Simulation summary

* missing O atom near the SiO2-on-Si3N4 interface, 0.2 Å into the amorphous Si3N4 from interface 1, at a site bonded to 2 Si: DFT-HSE06 (remark: one site in one model; the carrier is trapped on other atoms nearby; this method missed its lab check) isotropic Si-29 hyperfine coupling of the atom with the most spin (charge state -1) -1075.7 MHz
* Si dangling bond (backed by three O) near the interface of SiO2 on Si(001) under 1.5% biaxial tension, 3.6 Å into the amorphous SiO2 from interface 2: DFT-HSE06 (remark: one site in one model; this method missed its lab check) isotropic Si-29 hyperfine coupling of the atom with the most spin (charge state 0) -1182.9 MHz
* substitutional silicon defect (Si_C) near the SiO2-on-SiC interface (4H polytype, (11-20) plane), 6.8 Å into the 4H-SiC from interface 2, at a site bonded to 4 Si: DFT-HSE06 (remark: one site in one model; this method missed its lab check) isotropic Si-29 hyperfine coupling of the atom with the most spin (charge state +2) 1.1 MHz
* Si vacancy near the Si4O5N2/Si(001) interface, 5.0 Å into the Si from interface 2, at a site bonded to 4 Si: DFT-HSE06 (remark: one site in one model; this method missed its lab check) isotropic Si-29 hyperfine coupling of the atom with the most spin (charge state +1) -254.0 MHz